## ZrNbAg in P4/nmm, no. 129
DFT (r2SCAN) results
net magnetic moment μ: 0.0 μB/atom

## ThCoSn in P-62m, no. 189
DFT (r2SCAN) results
net magnetic moment μ: 0.0 μB/atom

## Ba2ZnIn7 in P4mm, no. 99
r²SCAN+rVV10 results
net magnetic moment μ: 0.0 μB/atom

## Sr2Zn3 in Cmcm, no. 63
DFT (r2SCAN) results
net magnetic moment μ: 0.0 μB/atom

## Ba2P7Br in P2_1/m, no. 11
r²SCAN+rVV10 results
net magnetic moment μ: 0.0 μB/atom

## MoPd7 in I4/mmm, no. 139
DFT (r2SCAN) results
remark: the magnetic order is undecided
net magnetic moment μ: 0.0 μB/atom

## HfCuSiAs in P4/nmm, no. 129
DFT-PBEsol results
net magnetic moment μ: 0.0 μB/atom

## Ga4As3P in P-43m, no. 215
DFT (r2SCAN) results
net magnetic moment μ: 0.0 μB/atom

## MgNb2N3 in P63/mcm
DFT (r2SCAN) results
net magnetic moment μ: 0.0 μB/atom

## TiP2 in Pnma, no. 62
DFT (r2SCAN) results
net magnetic moment μ: 0.0 μB/atom

## RhCu4 in R-3m, no. 166
DFT (r2SCAN) results
remark: the magnetic order is undecided
net magnetic moment μ: 0.1 μB/atom

## WTe2 in R3m, no. 160
HSE06+D3 results
net magnetic moment μ: 0.0 μB/atom

## CaFe2O4 in Cmcm, no. 63
DFT (r2SCAN) results
net magnetic moment μ: 0.0 μB/atom

## ScMgMo in P4/nmm, no. 129
DFT (r2SCAN) results
net magnetic moment μ: 0.0 μB/atom

## SrCu(SeO3)2 in C2/c
r²SCAN+U results
net magnetic moment μ: 0.0 μB/atom

## ZrNi2Al5 in I4/mmm
r²SCAN+rVV10 results
net magnetic moment μ: 0.0 μB/atom

## K2NaInAs2 in Ibam, no. 72
hybrid DFT (HSE06) results
net magnetic moment μ: 0.0 μB/atom

## MgZnS2 in Pna2_1, no. 33
B3LYP results
net magnetic moment μ: 0.0 μB/atom

## Zn2V4O9 in C2/m
r²SCAN+U results
remark: the magnetic order is undecided
net magnetic moment μ: 0.0 μB/atom

## CdSnSbP in Cc, no. 9
HSEsol results
net magnetic moment μ: 0.0 μB/atom

## Sr7Au5 in C2/m, no. 12
r²SCAN+rVV10 results
net magnetic moment μ: 0.0 μB/atom

## Ag2HgGeS4 in I-42m
hybrid DFT (HSE06) results
net magnetic moment μ: 0.0 μB/atom

## SmCrB4 in Pbam
DFT (r2SCAN) results
remark: 4f moments left out
net magnetic moment μ: 0.0 μB/atom

## Ca4Pd5PtP6 in Immm
DFT (r2SCAN) results
net magnetic moment μ: 0.0 μB/atom

## Sr2SnO4 in Cmce, no. 64
DFT (r2SCAN) results
net magnetic moment μ: 0.0 μB/atom

## CrIrO4 in I4_1md, no. 109
DFT (r2SCAN) results
remark: the magnetic order is undecided
net magnetic moment μ: 0.2 μB/atom

## LiCoSbO4 in Imma, no. 74
r²SCAN+U+rVV10 results
net magnetic moment μ: 0.0 μB/atom

## PrPdH4 in Cmcm, no. 63
hybrid DFT (HSE06) results
remark: 4f moments left out
net magnetic moment μ: 0.0 μB/atom

## Ga2GeS in I-42d, no. 122
HSEsol results
net magnetic moment μ: 0.0 μB/atom

## Ti3Ga2Al3 in Pmmm, no. 47
DFT (r2SCAN) results
net magnetic moment μ: 0.0 μB/atom

## CaMg(AsO4)(OH) in P2_12_12_1, no. 19
DFT (r2SCAN) results
net magnetic moment μ: 0.0 μB/atom

## Sn2OF5 in C2/m
DFT (r2SCAN) results
net magnetic moment μ: 0.0 μB/atom